According to EV93, tetragonal Br2 Cl4 K2 Mn1 (I4/mmm) (+2.4% equibiaxial strain in (001), other strain components zero) has a magnetic moment of 0.3 μB/atom. At the r2SCAN meta-GGA level, monoclinic ordered Cs1.5K0.5AuAs0.5P0.5 (Pm) (ε_biax = +1% in the (001) plane) (remark: doubtful) shows a static dielectric constant of 14. At the SevenNet-0 (machine-learned potential) level, tetragonal silver tetrathiophosphate (I-42m) shows a formation energy of -0.2 eV/atom. At the r2SCAN meta-GGA level, monoclinic S6 Se2 Sn3 Ti1 (C2/m) shows an electron effective mass of 0.42 m_e. At the optB88-vdW level, rhombohedral Cd1 Pb2 Sn1 Te4 (R3m) shows an electron effective mass of 0.17 m_e. According to DFT (PBEsol), rhombohedral Co1 F6 Fr1 (R-3) (at the lattice parameters of FrRhF6) has a density of states within about 0.2 eV of the Fermi level of 0.974 states/eV per atom, a spin polarisation near the Fermi level of -100 % and a largest spin moment on one atom of 1.331 μB. At the r2SCAN meta-GGA level, orthorhombic Co1 Ir3 La2 Ti4 (Amm2) shows a mean distance from Co to its 5 nearest neighbours of 2.478 Å. At the HSE06 hybrid DFT level, orthorhombic ordered Ge0.5Si0.5O2 (P2221) shows a calculated smallest direct gap of 6.516 eV.